## a single Nb adatom on Ir(111)
transition-state theory on RPBE with r2SCAN+rVV10's prefactor results
remark: the same calculation in r2SCAN+rVV10 missed its lab check on barriers
adatom hop rate per path along the easy diffusion direction at 25 °C: 20000 s⁻¹
adatom hop rate per path along the easy diffusion direction at 100 °C: 880000 s⁻¹
adatom hop rate per path along the easy diffusion direction at 250 °C: 6.6e+07 s⁻¹
adatom hop rate per path along the easy diffusion direction at 400 °C: 7.3e+08 s⁻¹

## a single Cr adatom on Si(111), with one Cl on each top Si atom
transition-state theory on PBEsol with r2SCAN+rVV10's prefactor results
remark: the same calculation in r2SCAN+rVV10 missed its lab check on barriers; the adatom is metastable, as it's lower once it enters or rearranges the surface; only a scale, as the barrier is under 3 kT
adatom hop rate per path along the easy diffusion direction at 400 °C: 2.3e+11 s⁻¹

## isolated In adatom on the 4H SiC(0001) surface in which each top Si atom carries a single H
transition-state theory on HSE06//r2SCAN+rVV10 with r2SCAN+rVV10's prefactor results
remark: the same calculation in r2SCAN+rVV10 missed its lab check on barriers; only a scale, as the barrier is under 3 kT
adatom hop rate per path along the easy diffusion direction at 25 °C: 5.3e+11 s⁻¹
adatom hop rate per path along the easy diffusion direction at 100 °C: 5.6e+11 s⁻¹
adatom hop rate per path along the easy diffusion direction at 250 °C: 6e+11 s⁻¹
adatom hop rate per path along the easy diffusion direction at 400 °C: 6.2e+11 s⁻¹

## a single Al adatom on monolayer 1T-HfS2
transition-state theory on r2SCAN+rVV10 results
remark: this method missed its lab check on barriers; may depend on the cell and k-mesh; only a scale, as the barrier is under 3 kT
adatom hop rate per path along the easy diffusion direction at 400 °C: 1.9e+11 s⁻¹

## isolated V adatom on Rh(110)
transition-state theory on PBEsol results
remark: the same calculation in r2SCAN+rVV10 missed its lab check on barriers; the adatom is metastable, as it's lower once it enters or rearranges the surface; functionals disagree on its spin; only a scale, as the barrier is under 3 kT
adatom hop rate per path along the easy diffusion direction at 400 °C: 1.2e+11 s⁻¹

## lone Ti ad-atom directly on InP(110), with no layer in between
transition-state theory on PBEsol with r2SCAN+rVV10's prefactor results
remark: the same calculation in r2SCAN+rVV10 missed its lab check on barriers; the adatom is only metastable, as it can enter the surface; the adatom is metastable, as it's lower once it enters or rearranges the surface; it lies within the top layers, so is no ordinary adatom; assumes that the spin changes freely along the path
adatom hop rate per path along the easy diffusion direction at 25 °C: 6.9e-08 s⁻¹
adatom hop rate per path along the easy diffusion direction at 100 °C: 0.00077 s⁻¹
adatom hop rate per path along the easy diffusion direction at 250 °C: 32 s⁻¹
adatom hop rate per path along the easy diffusion direction at 400 °C: 12000 s⁻¹

## single gold adatom on platinum (111) subjected to 3% in-plane biaxial compression
transition-state theory on RPBE results
remark: not checked against measurements; the adatom is partly embedded, or the surface buckles under it; probably depends on the cell's size; the prefactor is assumed, and may be tenfold off; only a scale, as the barrier is under 3 kT
adatom hop rate per path along the easy diffusion direction at 250 °C: 7e+11 s⁻¹
adatom hop rate per path along the easy diffusion direction at 400 °C: 1.7e+12 s⁻¹

## a single Si adatom on Nb(110)
transition-state theory on RPBE with r2SCAN+rVV10's prefactor results
remark: the same calculation in r2SCAN+rVV10 missed its lab check on barriers
adatom hop rate per path along the easy diffusion direction at 25 °C: 19000 s⁻¹
adatom hop rate per path along the easy diffusion direction at 100 °C: 920000 s⁻¹
adatom hop rate per path along the easy diffusion direction at 250 °C: 7.9e+07 s⁻¹
adatom hop rate per path along the easy diffusion direction at 400 °C: 9.3e+08 s⁻¹

## a single F adatom on Ru(10-10)
transition-state theory on r2SCAN+rVV10 with PBEsol's prefactor results
remark: this method missed its lab check on barriers; the slab's magnetism may be an artefact
adatom hop rate per path along the easy diffusion direction at 25 °C: 1.4e+10 s⁻¹
adatom hop rate per path along the easy diffusion direction at 100 °C: 4.6e+10 s⁻¹
adatom hop rate per path along the easy diffusion direction at 250 °C: 1.9e+11 s⁻¹

## isolated Ge adatom on Re(0001)
transition-state theory on RPBE with r2SCAN+rVV10's prefactor results
remark: the same calculation in r2SCAN+rVV10 missed its lab check on barriers
adatom hop rate per path along the easy diffusion direction at 25 °C: 5.1e+09 s⁻¹
adatom hop rate per path along the easy diffusion direction at 100 °C: 1.7e+10 s⁻¹
adatom hop rate per path along the easy diffusion direction at 250 °C: 7e+10 s⁻¹

## Pd adatom on single-layer 1T-SnS₂
transition-state theory on r2SCAN+rVV10 results
remark: this method missed its lab check on barriers
adatom hop rate per path along the easy diffusion direction at 25 °C: 0.00092 s⁻¹
adatom hop rate per path along the easy diffusion direction at 100 °C: 1.5 s⁻¹
adatom hop rate per path along the easy diffusion direction at 250 °C: 6700 s⁻¹
adatom hop rate per path along the easy diffusion direction at 400 °C: 720000 s⁻¹

## a single Nb adatom on W(100)
transition-state theory on RPBE with r2SCAN+rVV10's prefactor results
remark: the same calculation in r2SCAN+rVV10 missed its lab check on barriers
adatom hop rate per path along the easy diffusion direction at 25 °C: 7.9e-15 s⁻¹
adatom hop rate per path along the easy diffusion direction at 100 °C: 1.8e-09 s⁻¹
adatom hop rate per path along the easy diffusion direction at 250 °C: 0.0024 s⁻¹
adatom hop rate per path along the easy diffusion direction at 400 °C: 5.9 s⁻¹

## isolated Co adatom on Au(100)
transition-state theory on PBEsol with r2SCAN+rVV10's prefactor results
remark: the same calculation in r2SCAN+rVV10 missed its lab check on barriers
adatom hop rate per path along the easy diffusion direction at 25 °C: 3.2e-07 s⁻¹
adatom hop rate per path along the easy diffusion direction at 100 °C: 0.0022 s⁻¹
adatom hop rate per path along the easy diffusion direction at 250 °C: 55 s⁻¹
adatom hop rate per path along the easy diffusion direction at 400 °C: 15000 s⁻¹

## a single Mn adatom on graphene under 1.5% of biaxial tension
transition-state theory on PBEsol with r2SCAN+rVV10's prefactor results
remark: the same calculation in r2SCAN+rVV10 missed its lab check on barriers; a closer site of lower spin may have been missed; only a scale, as the barrier is under 3 kT
adatom hop rate per path along the easy diffusion direction at 250 °C: 2.4e+11 s⁻¹
adatom hop rate per path along the easy diffusion direction at 400 °C: 4.4e+11 s⁻¹

## Au/Ta(110) (single adatom, 1.5% biaxial tensile strain)
transition-state theory on RPBE with r2SCAN+rVV10's prefactor results
remark: not checked against measurements
adatom hop rate per path along the easy diffusion direction at 25 °C: 1.5e+06 s⁻¹
adatom hop rate per path along the easy diffusion direction at 100 °C: 2.1e+07 s⁻¹
adatom hop rate per path along the easy diffusion direction at 250 °C: 4.2e+08 s⁻¹
adatom hop rate per path along the easy diffusion direction at 400 °C: 2.2e+09 s⁻¹

## a single Sn adatom on Ag(100)
transition-state theory on r2SCAN+rVV10 results
remark: this method missed its lab check on barriers
adatom hop rate per path along the easy diffusion direction at 25 °C: 100 s⁻¹
adatom hop rate per path along the easy diffusion direction at 100 °C: 12000 s⁻¹
adatom hop rate per path along the easy diffusion direction at 250 °C: 2.9e+06 s⁻¹
adatom hop rate per path along the easy diffusion direction at 400 °C: 6e+07 s⁻¹